Compound	Space group	Case	Theory	Remark	E(+/0) - E_VBM [eV]	E_CBM - E(+/0) [eV]
rock-salt PbTe	Fm3̄m, #225	La dopant on a Pb site	DFT-HSE06	further charges may be stable	1.15	0.00